Simulation summary

formula; space group; functional; permittivity at 633 nm (ε1); permittivity at 633 nm (ε2)
Mg₁₄AgSn; #123; r2SCAN meta-GGA; -29; 13
BaGeP; P21/m; r2SCAN+rVV10; 6.1; 6.4
Cu₆GaSi; #25; r2SCAN meta-GGA; -8.9; 5.3
SrAlSi; #194; r2SCAN meta-GGA; 8.8; 5.0
CaYRh2; P4/mmm; r2SCAN meta-GGA; -5.7; 9.6
Ca2Ag3Zn4; Fmmm; r2SCAN meta-GGA; -20; 11
LaMg₁₁Cu; #12; r2SCAN meta-GGA; -22; 19
BaGaAl; #129; r2SCAN meta-GGA; 3.3; 27
ErIrSn; #189; r2SCAN meta-GGA; 6.5; 12
GeTaSe₄; #12; r2SCAN+rVV10; 4.1; 8.8
Lu₂MgGe₂; #127; r2SCAN meta-GGA; 12; 20
YAu₄Sn₂; #166; r2SCAN meta-GGA; -14; 11
Sr₆AgIn₅; #65; r2SCAN meta-GGA; -6.8; 12
YPt; Cmcm; r2SCAN meta-GGA; 3.9; 11
La2MgSn2; P4/mbm; r2SCAN meta-GGA; 5.6; 21
CaCoGe2; Cmcm; r2SCAN meta-GGA; -2.8; 9.8